First-principles data

With r²SCAN+U+rVV10, we obtain for Cs2NiO2 (I4/mmm, no. 139) an electron mass m* in the basal (ab) plane of 35 mₑ.

Calculations on SrCm2O4 (Cmcm, no. 63) with r2SCAN meta-GGA yield an effective mass of electrons along the crystallographic a axis of 0.49 mₑ, a b-axis electron effective mass of 0.89 mₑ and a c-axis electron effective mass of 1.7 mₑ.

Calculations on Al2BiP (I-42d, no. 122) with r²SCAN+rVV10 yield an electron mass m* in the basal (ab) plane of 0.26 mₑ and a c-axis electron effective mass of 0.95 mₑ.

With r2SCAN meta-GGA, we obtain for Cs2AlHF4 (P4/mmm, no. 123) an electron mass m* in the basal (ab) plane of 0.71 mₑ and a c-axis electron effective mass of 1.6 mₑ.

With r²SCAN+U, we obtain for Cu7V6O19 (P-1, no. 2) an effective mass of electrons at an angle of 4° to [111] of 8.2 mₑ and an effective mass of electrons at an angle of 21° to [11−1] of 23 mₑ.

Calculations on Sr4CaTe5 (I4/mmm, no. 139) with r²SCAN+rVV10 yield an electron mass m* in the basal (ab) plane of 0.35 mₑ and a c-axis electron effective mass of 0.40 mₑ.

Calculations on Ca3Ag2F8 (P2/m, no. 10) with r2SCAN meta-GGA yield a b-axis electron effective mass of 0.79 mₑ, an effective mass of electrons along the crystallographic a axis of 0.84 mₑ and a conduction-band effective mass normal to the (001) plane of 3.2 mₑ.

With r²SCAN+rVV10, we obtain for CdAl2I8 (C2/m) a m_e* (13° from a*) of 0.53 mₑ, a b-axis electron effective mass of 0.91 mₑ and a conduction-band effective mass at 13° from the c axis of 3.3 mₑ.